First-principles data

Q: What does r2SCAN+rVV10 give for an I atom (bonded to Ti, and to 2 Ru of the surface; one of 3 alike) of intact adsorbed TiI4 on clean (110) surface of RuAl (at a coverage of 1.00/nm²) (remark: partly dissociated, with a bond stretched by over 18%; at best metastable, as a reacted form is lower)?
A: The d_I-Ti is 2.81 Å, the d_min(I_ads–Ru_surf) is 2.75 Å, the max. I-Ru bond length (adsorbate-substrate) is 2.88 Å and the height relative to the topmost heavy atom of the surface before adsorption is 2.5 Å.

Task: estimate the r2SCAN+rVV10 result for an I atom (in I3Ti; bonded to Ti) of reacted TiI4 (split into I3Ti (on Si) and I (on Si)) on unpassivated silicon (100) in the p(2×2) tilted-dimer structure (at a coverage of 0.85/nm²) (remark: other products may be lower).
Answer: d_I-Ti 2.53 Å and height relative to the topmost heavy atom of the surface before adsorption 2.7 Å